Computed values

Compound, Symmetry, System, Method, Remark, Result
breakdown of MoO2(CH3)I already adsorbed on molybdenum (111) into MoO2I* and CH3*, -, -, harmonic transition-state theory on optB88-vdW//rev-vdW-DF2, the same calculation in rev-vdW-DF2 missed its lab check on barriers, log₁₀ of the forward rate constant kf (s⁻¹) at 200 °C 13.0; log₁₀ of the forward rate constant kf (s⁻¹) at 300 °C 13.1; log₁₀ of the forward rate constant kf (s⁻¹) at 400 °C 13.1
elementary step *RhCl(CO)2 + *AlH3 → *AlH3Cl + *Rh(CO)2 on the Rh(111) surface, -, -, harmonic transition-state theory on optB88-vdW//rev-vdW-DF2, the same calculation in rev-vdW-DF2 missed its lab check on barriers; a ligand is bound by another atom than usual, base-10 logarithm of the per-site reverse rate constant in s⁻¹ at 300 °C and unit coverages 0.0
amorphous indium-zinc oxide (5:1 In:Zn), -, "O atom (bonded to 3 In; 3.37 Å from the defect) at an O vacancy (charge 0; the missing O was bonded to 2 In and 2 Zn; nearest metals In at 1.6 Å, Zn at 1.9 Å, In at 2.2 Å, Zn at 2.7 Å and In at 3.8 Å)", LAK on r2SCAN geometries, such values missed their lab check; a learned potential made the glass; it may ionize in a larger cell, oxygen-17 quadrupolar coupling C_Q 4.90 MHz
fluorine transfer to the surface (MoF5* → MoF4* + F*) on Si-terminated Mo3Si(110) with an initial Si adatom density of 8.9 nm⁻², -, supercell area of 1.35 nm², harmonic transition-state theory on r2SCAN+rVV10//rev-vdW-DF2, "the same calculation in rev-vdW-DF2 missed its lab check on clean surfaces' barriers; may be too fast, as any rise to the separated fragments isn't counted", log₁₀ of the forward rate constant kf (s⁻¹) at 200 °C 9.9; log₁₀ of the forward rate constant kf (s⁻¹) at 300 °C 10.5; log₁₀ of the forward rate constant kf (s⁻¹) at 400 °C 10.9; log10 of the reactive sticking probability at 300 °C 0.0
"amorphous mixed oxide of indium, gallium and zinc in the atomic proportions 1:3:6", -, "O atom (bonded to 1 Ga and 2 Zn; 3.53 Å from the defect) at an O vacancy holding one H (charge -1; as H on metal; the missing O was bonded to 1 Ga and 3 Zn; nearest metals Zn at 1.9 Å, Zn at 2.0 Å, Ga at 2.1 Å, Zn at 2.7 Å and Ga at 2.8 Å)", r2SCAN meta-GGA, "such values missed their lab check; a learned potential made the glass; metals trap two of the electrons, and in HSE06 such forms are almost never as stable as charge +1", oxygen-17 quadrupolar coupling C_Q 4.84 MHz; EFG asymmetry parameter η 0.69
Si-N bond breaking by H2O in the water-solvated SiF3-NHCH3 cluster model of SiCN, -, "3 additional explicit water molecules, pure water, associative mechanism", PBE0-D3(BJ)/SMD//B3LYP-D4, this method missed its lab check; ωB97M-V's Si-N barriers are far below those from measured etch rates, Gibbs free energy of activation ΔG‡ at 25 °C for the greatest climb from the reactants or any previously reached minimum 49.9 kJ/mol; log10 of the pseudo-first-order Eyring rate constant per bond in s⁻¹ at 25 °C in pure water 4.1
wet-etch step in which liquid water breaks the Si-C bond of SiF3-CH(SiH3)2 (cluster model for SiC or SiCO), -, "3 additional explicit water molecules, pure water, associative mechanism", ωB97M-V/SMD//B3LYP-D4, this method missed its lab check; a structure keeps a stray imaginary mode, electronic energy of the product complex relative to the isolated reactants -104.8 kJ/mol
HfO2, Pca21, "Zr on Hf's site, charge -1, spin 1/2, about C1 symmetry, nucleus: Hf with 7 O at 2.07 to 2.34 Å, 3.27 Å from the atom with the most spin", PBEsol on HSE06 geometries, hardly checked against measurements for such a metal; the electron may be partly the host's own; the isotropic part lacks core polarization, A_iso(¹⁷⁷Hf) -8.59 MHz; ¹⁷⁷Hf dipolar HFC A_dip (A∥ = A_iso + 2A_dip) 3.16 MHz
gaseous WF5(OH), -, name: pentafluoro(hydroxo)tungsten, CCSD(T)//ωB97X-D3(BJ), not checked against measurements, first vertical ionization energy 13.88 eV; adiabatic IP 11.99 eV; vertical electron affinity EA_v 2.11 eV; adiabatic EA 2.81 eV; vertical photodetachment energy of the anion 3.43 eV
amorphous SiO2 with 4.1 OH groups per square nanometer, -, "reaction O-H* + O-SiH2(NHtBu)* → (O)2SiH2* + tBuNH2 (later ligand exchange; following O-H* + SiH2(NHtBu)2 → O-SiH2(NHtBu)* + tBuNH2; the grafted Si is bonded to one O of the surface), 1.45 nm² supercell", ωB97M-V//r2SCAN+rVV10, "r2SCAN+rVV10 missed its lab check on barriers; may be largely strain; one patch of a glass that a learned potential made; the path ends above the lowest product, and the step's own rise may be far lower", "Ea,overall incl. desorption (largest energy increase from any state to a later one) 0.82 eV"
"amorphous mixed oxide of indium, gallium and zinc in the atomic proportions 2:1:2", -, "In atom (bonded to 5 O; 3.17 Å from the defect) at interstitial H (charge -1; as H on metal; nearest metals Zn at 1.7 Å, Zn at 1.7 Å, In at 3.2 Å, In at 3.2 Å and Zn at 3.5 Å)", r2SCAN meta-GGA, "not checked against measurements; a learned potential made the glass; usually not the lowest form at this charge; without the cell's charged background, about 0.2 eV higher per unit of positive charge; with the core hole its sign may differ", initial-state contribution to the In 1s binding energy shift from the average over In atoms in the defect-free film -0.17 eV; initial-state In 1s core-level binding energy shift relative to the same atom in the defect-free structure 0.17 eV
an O vacancy near the interface of SiO2 on the polar faces of 4H-SiC, -, "5.2 Å into the amorphous SiO2 from interface 1, the Si face, (0001), of 4H-SiC against SiO2, total charge +1, reaction: Si-H-Si → Si-Si + H on a nearby anion", r2SCAN meta-GGA, one path at one site in one model; the products have a lower arrangement; only H's modes are counted; not checked against measurements, "ΔE_ZPE‡ (forward, H) -0.059 eV; zero-point energy contribution to the forward reaction barrier for deuterium -0.042 eV; ΔZPE‡_rev (H) -0.167 eV; zero-point contribution to the barrier of the back reaction with deuterium -0.118 eV; ZPE correction to the reaction energy (H) 0.108 eV; zero-point energy contribution to ΔE of reaction, with deuterium 0.077 eV"
ordered AlSb0.75As0.25, P-43m, "Cr replacing Al, alloy with an ordered atomic arrangement", HSE06 hybrid DFT, this method missed its lab check, highest stable charge state 0.00 e; lowest stable net charge -1 e
a-SiO2 on a-InGaZnO4, -, added S atom (bonded to 3 In at 2.47 to 2.58 Å and 1 Zn at 2.56 Å; 1.5 Å into the amorphous InGaZnO4 from the interface) at an O vacancy with added S (charge 0; 1.5 Å into the amorphous InGaZnO4 from the interface) in a stack, HSE06 ΔSCF, atoms' shifts narrowly missed their lab check; one small model of the interface, S 2p3/2 core-level binding energy referenced to the a-InGaZnO4 VBM (calibrated against one experimental line) 159.75 eV
4H-SiC, P63mc, "C on Si's site next to Cl on C's site, in its lowest form at each charge", DD-r2SCAN, not checked against measurements, "Ω_rel for q = +3 with EF at the valence-band maximum 1.8 Å^3; defect relaxation volume in charge state +3 at EF = E_CBM 3.3 Å^3; dΔE_f/dε for (001) in-plane biaxial strain (positive in tension), q = +3, εF = 0 at the VBM -202 meV/%; dE_f/dε for uniaxial stress ∥ [100] (ε > 0 in tension, q = +3, EF = E_VBM, min. over orientations) -117 meV/%; maximum strain derivative of the defect formation energy over orientations, uniaxial tension along [100], charge state +3, Fermi level at the VBM -8 meV/%"
dissociation SiH2Cl2* → SiH2Cl* + Cl* on the mixed Ru/Si-terminated RuSi(110) surface (CsCl structure) precovered with 3.1 PF3 per nm², -, supercell area of 0.97 nm², optB88-vdW//rev-vdW-DF2, not checked against measurements; it may split as it lands, reaction energy at infinite separation of the adsorbed species 0.05 eV
single W adatom on Pd-substituted Cu(111) (Pd in 1/4 of the top layer), -, -, transition-state theory on RPBE with r2SCAN+rVV10's prefactor, "not checked against measurements; the added element's arrangement is assumed; only a scale, as the barrier is under 3 kT", Γ_hop per path in the easiest direction at 250 °C 1.2e+11 s⁻¹; Γ_hop per path in the easiest direction at 400 °C 2.1e+11 s⁻¹
O_i in a-Ga-Zn-O (Ga:Zn = 1:2), -, "where the defect of charge 0 is a peroxide species, first O coordinated to Ga at 1.86 Å and Zn at 2.09 Å, second to Zn at 1.91 and 2.12 Å", HISS, "a learned potential made the glass; not checked against measurements, and a related check on crystals missed; a single hole may be bound too weakly; one site in one model; includes a lasting rearrangement of the glass; a lower form of another sort isn't counted", effective correlation energy U -0.69 eV
hydroxylated bixbyite Y2O3(111) surface with a bridging OH density of 3.1 nm⁻², -, "reaction O-H* + WF6 → O-WF5* + HF (first ligand exchange), 1.94 nm² supercell", HSE06-D3(BJ)//r2SCAN+rVV10, not checked against measurements; a more strongly bound state lies off this path, reactant adsorption energy (negative if bound) -3.34 eV
reaction Pt(CH3)3(Cp)* → Pt(cyclo[CCHCHCHCH])(CH3)3* + H* on Si-terminated PtSi(011) (axes b < a < c) precovered with 17.7 Pt per nm², -, supercell area of 1.58 nm², rev-vdW-DF2, this method missed its lab check on clean surfaces' barriers; the surface itself rearranges, "apparent activation barrier, referenced to the gas-phase reactant -0.93 eV"
wurtzite GaN, P63mc, "Os on Ga's site, charge +3, spin 1, about C3v symmetry, nucleus: Ga with 4 N at 1.91 to 2.09 Å, 3.24 Å from the atom with the most spin, mean of 3 alike", PBEsol on HSE06 geometries, -, CQ(⁶⁹Ga) 44.3 MHz; Voronoi spin population of the atom 0.017 electrons
bare Pt(111), -, "C atom (bonded to 3 H and N; one of 4 alike) of intact adsorbed SiMe2(NMe2)2, coverage 0.94 per nm²", PBEsol ΔSCF on r2SCAN+rVV10 geometries, "its lab check passed, but had no case like this", C 1s core-level binding energy relative to EF (calibrated against one experimental peak) 285.29 eV
amorphous indium-gallium oxide (2:1 In:Ga), -, "O atom (neighbours In at 2.13 Å (which has 6 O), In at 2.13 Å (6 O), In at 2.14 Å (5 O), In at 2.45 Å (6 O)), sample 7, generated by quenching, no defect introduced, smeared by 1 eV, energy axis anchored to the peak position measured for ZnO", LAK with a full core hole on r2SCAN geometries, not checked against measurements; a learned potential made the glass, O K-edge absorption cross section at the 1st of 3 peaks 1.11 Mb; O K-edge XAS peak cross-section (peak 2 of 3) 0.67 Mb; O K-edge absorption cross section at the 3rd of 3 peaks 0.74 Mb
vapor-phase oxidative addition (OA) step RuCl4 + HCl → RuHCl5, -, -, ωB97M-V on a saddle from the learned potential OrbMol-v2, not checked against measurements; DFT didn't confirm this saddle; a ground state's spin is unsure, triplet transition-state electronic energy versus separated reactants 220.2 kJ/mol
gas-phase reaction HfCl4 + Si(OCH3)(OSiH3)3 → Hf(CH3O)Cl3 + SiCl(OSiH3)3, -, second reactant: a molecular model of a methoxy group; surface modeled: silica, ωB97M-V//ωB97X-D3(BJ), not checked against measurements, "ΔrG(100 °C, 1 bar) 8.3 kJ/mol; ΔrG(200 °C, 1 bar) 7.6 kJ/mol; ΔrG(300 °C, 1 bar) 7.0 kJ/mol; ΔrG(400 °C, 1 bar) 6.4 kJ/mol"
indium gallium zinc oxide, P2/m, "W–Sn complex (W_In–Sn_Ga), ordered-cation cell, In site, coordination number 6 (O), d_avg = 2.19 Å, M = 1 μB (q = +3), M = 2 μB (q = +2)", DD-r2SCAN, the same atoms are lower as another defect; the pair isn't bound at some charges; such values missed their lab check, "Franck–Condon energy EFC in final charge state +3, from the ground-state geometry of initial charge state +2 1.01 eV; electron–phonon coupling strength (Huang–Rhys factor) in charge state +3, from the geometry of charge state +2 28; effective phonon energy at charge +3, +3/+2 configuration coordinate 31 meV; Franck–Condon energy EFC in final charge state +2, from the ground-state geometry of initial charge state +3 1.06 eV; electron–phonon coupling strength (Huang–Rhys factor) in charge state +2, from the geometry of charge state +3 30; effective phonon energy at charge +2, +3/+2 configuration coordinate 30 meV"
amorphous In-Ga-Zn oxide (In:Ga:Zn = 1:1:4), -, "O atom (bonded to 1 In, 1 Ga and 2 Zn; 3.25 Å from the defect) at an O vacancy holding one H (charge +1; as H on metal; the missing O was bonded to 1 In and 3 Zn; nearest metals Zn at 1.8 Å, Zn at 1.8 Å, Zn at 2.0 Å, In at 2.4 Å and Ga at 3.6 Å)", r2SCAN meta-GGA, "not checked against measurements; a learned potential made the glass; without the cell's charged background, about 0.2 eV higher per unit of positive charge; with the core hole its sign may differ", initial-state contribution to the O 1s binding energy shift from the average over O atoms in the defect-free film 0.77 eV; initial-state O 1s core-level binding energy shift relative to the same atom in the defect-free structure 0.27 eV
w-aluminium nitride, -, "O replacing N, Cs-symmetric defect, net charge -1", r2SCAN meta-GGA, -, shortest O–Al bond length at the defect 1.747 Å; net integrated spin magnetization 0 Bohr magnetons
gallium monophosphide, F-43m, "In-on-Ga substitution at the P-core perfect 60° dislocation, Burgers vector 1/2⟨110⟩, line along ⟨110⟩, glide plane (111), core structure: glide set, with a 5/7 ring and a single period, one defect per 15.4 Å of line", HSE06 on r2SCAN geometries, not checked against measurements, "thermodynamically stable defect charge state at the core, midgap Fermi level 0.00 e; thermodynamically stable defect charge state in bulk, midgap Fermi level 0.00 e"
the gas-phase dissociative ionization e⁻ + Ge(dmae)2 → Ge(dmae)⁺ + dmae + 2 e⁻, -, dmae: 2-dimethylaminoethoxo, B2GP-PLYP-D3(BJ)//ωB97X-D3(BJ), not checked against measurements, thermochemical reaction threshold ΔE(0 K) 9.48 eV
"amorphous mixed oxide of indium, gallium and zinc in the atomic proportions 2:1:3", -, "Zn atom (bonded to 4 O; 3.46 Å from the defect) at an O vacancy holding one H (charge +1; as H on metal; the missing O was bonded to 4 In; nearest metals In at 2.1 Å, In at 2.2 Å, In at 2.4 Å, In at 2.7 Å and Zn at 3.0 Å)", r2SCAN meta-GGA, such values missed their lab check; a learned potential made the glass, C_Q (e²qQ/h) of ⁶⁷Zn -26.0 MHz; EFG asymmetry parameter η 0.60
O_i in a-In-Ga-O (In:Ga = 1:1), -, "at a site where it relaxes in charge state 0 to a peroxide ion, with O–In bonds of 2.26, 2.31 and 2.41 Å on one O and 2.16 and 2.30 Å on the other", HSE06 (relaxed in HSE06), "a learned potential made the glass; not checked against measurements, and a related check on crystals missed; the RPA puts such levels lower in energy; one site in one model", trap depth Ec − Et (0/2-) 1.12 eV